Formula & Space group & Functional & Result \\
\hline
ZrPt$_{2}$Ni & I4/mmm & GGA-PBEsol & softest optical mode frequency at q = 0 (negative if unstable) 111.3 cm^-1 \\
CdHg$_{4}$SeTe$_{4}$ & Imm2 & Stillinger-Weber (force field) & softest optical mode frequency at q = 0 (negative if unstable) 34.30 cm^-1 \\
MgCdY$_{6}$Zn$_{4}$ & P4/mmm & GGA-PBEsol & softest optical mode frequency at q = 0 (negative if unstable) 40.63 cm^-1 \\
Cd$_{2}$HgO$_{3}$ & Imm2 & GAM & softest optical mode frequency at q = 0 (negative if unstable) 49.61 cm^-1 \\
HfTa$_{2}$TiO$_{8}$ & P2/m & MACE-MPA-0 (machine-learned potential) & softest optical mode frequency at q = 0 (negative if unstable) 56.80 cm^-1 \\
Pt$_{2}$PdNi$_{3}$ & P2/m & EAM (force field) & softest optical mode frequency at q = 0 (negative if unstable) 56.21 cm^-1 \\
Y$_{3}$Ni$_{4}$Pb$_{4}$ & Immm & GGA-PBEsol & softest optical mode frequency at q = 0 (negative if unstable) 16.06 cm^-1 \\
HfZr$_{2}$S$_{6}$ & C2/m & MACE-MPA-0+D3(BJ) (machine-learned potential) & softest optical mode frequency at q = 0 (negative if unstable) 48.11 cm^-1 \\
Mg2CuAlTe4 & I-42m & GGA-PBEsol & softest optical mode frequency at q = 0 (negative if unstable) 51.66 cm^-1; average high-frequency dielectric constant 7.539; zero-frequency electronic refractive index (directional average) 2.746 \\
SrHfSn$_{2}$O$_{6}$ & F-43m & MACE-MPA-0 (machine-learned potential) & softest optical mode frequency at q = 0 (negative if unstable) -167.9 cm^-1 \\
In2Pb & Fm-3m & GGA-PBEsol & softest optical mode frequency at q = 0 (negative if unstable) 81.86 cm^-1 \\
PbZnSTe & I-4m2 & SevenNet-l3i5 (machine-learned potential) & softest optical mode frequency at q = 0 (negative if unstable) -141.0 cm^-1 \\